Simulation summary

Crystal	Space group	System	Theory	Remark	Result	experimental value
AgAlSnS<sub>4</sub>	#82	-	r2SCANh	-	net magnetic moment μ 0.00 μB per atom	-
Li2ZnGeO4	Pc	-	r2SCAN meta-GGA	-	net magnetic moment μ 0.00 μB per atom	-
Co<sub>2</sub>RuAl	#225	-	r2SCAN meta-GGA	-	mean atomic volume 12.4 Å^3/atom	-
CaLu<sub>2</sub>O<sub>4</sub>	#63	gap: own, wavelength: 589, thickness: 500	r2SCAN meta-GGA	-	computed Kane energy at the minimum direct band gap 0.00 eV	-
Ba3SbBO3	P63/mmc	(11-28) surface	r2SCAN+rVV10	-	ionization energy 2.85 eV	-
GdPd2Al3	P6/mmm	-	r2SCAN meta-GGA	-	TDDFT absorption depth at 30.4 nm 17.9 nm; TDDFT absorption depth at 58.4 nm 21.0 nm; reflectivity at 30.4 nm (TDDFT) 0.90 %; reflectivity at 58.4 nm (TDDFT) 2.5 %	-
NaTi<sub>8</sub>O<sub>13</sub> (11-23)	#148	-	r2SCAN meta-GGA	-	surface formation energy 0.87 J/m2	-
Sc<sub>5</sub>SbTe<sub>5</sub>	#12	-	r2SCAN+rVV10	-	ΔH<sub>f</sub> -1.37 eV/atom	-
chalcopyrite silver indium selenide	#122	NSP calculation	r2SCAN+rVV10	-	D<sub>calc</sub> 5.73 g/cc; E<sub>coh</sub> per atom 3.30 eV/atom	AgInSe2 (I-42d): cohesive energy = 3.122 eV per atom (mass spectrometry); AgInSe2 (chalcopyrite, I-42d): density = 5.81 g/cm³ (X-ray)
La<sub>4</sub>CO<sub>3</sub>	#65	-	r2SCAN+rVV10	-	D<sub>calc</sub> 7.15 g/cc; decomposition energy (negative if stable) 7 meV per atom; E<sub>coh</sub> per atom 6.60 eV/atom; density of states at the Fermi level 0.32 per eV per atom	-
CaAgAs (101)	#62	-	r2SCAN meta-GGA	-	surface formation energy 0.81 J/m2	-
SrIrAs<sub>2</sub> (010)	#63	-	r2SCAN meta-GGA	-	surface formation energy 0.67 J/m2	-
MnVO<sub>4</sub>	#63	-	HSE06 hybrid DFT	-	computed direct gap E<sub>g</sub>^dir 2.74 eV	-
Zr2SnO6	P-31m	-	B3LYP	-	ΔH<sub>f</sub> -2.90 eV/atom	-
Na<sub>5</sub>AsSe<sub>4</sub>Br<sub>2</sub>	#38	gap: G0W0, wavelength: 589, thickness: 500	r2SCAN with independent particles and G0W0's gap, where absorption reaches 1 per μm	0.50 eV above the gap	absorption onset (α = 1 μm⁻¹) 3.65 eV	-
AgCuCdSiTe<sub>4</sub>	#82	-	HSE06 hybrid DFT	-	computed band-gap energy 1.17 eV	-
B2 YMg	-	-	r2SCAN meta-GGA	-	ΔR between polarizations at 555 nm 0 points	-
Pb4GeTeS4	R3m	-	HSE06 hybrid DFT	-	computed band-gap energy 0.88 eV	-
HfMoSi (110)	#62	-	r2SCAN+rVV10	-	surface formation energy 2.91 J/m2	-
BaBi<sub>3</sub>Fe<sub>3</sub>TiO<sub>12</sub> (10-17)	#146	-	r2SCAN+U	-	surface formation energy 0.96 J/m2	-
CuZn<sub>7</sub>	#225	-	r2SCAN, from the optical spectrum	-	ħω_p (Drude) 9.63 eV	-
Sr<sub>2</sub>BiO<sub>4</sub> (101)	#55	-	r2SCAN meta-GGA	-	surface formation energy 0.69 J/m2	-
Ag<sub>2</sub>Ga<sub>2</sub>SeS<sub>3</sub>	#5	-	strained cells' stresses (r2SCAN)	-	longitudinal (P-wave) modulus fed into AMSET 89 GPa	-
Y<sub>3</sub>GeN<sub>2</sub> (10-10)	#194	-	r2SCAN meta-GGA	-	WF 2.53 eV	-